First-principles data

formula  symmetry  functional  computed E_gap [eV]
AgV₂Br₆  P-31m  HSE06  1.07
NbW₂Fe₉  R-3m  r2SCAN  0.00
Zn₃FeCr₈S₁₆  R3m  HSE06  1.92
BaCoCm₂O₅  Immm  HSE06  3.07
Ca₅SnBr₁₂  C2/m  HSE06  4.15
Ba₃InSe₄Br  I4/mcm  HSE06  3.15
Sr₂ScPd₄Sn₃  P-4m2  r2SCAN  0.00
KNa₂Cl₃  P-3m1  HSE06  6.43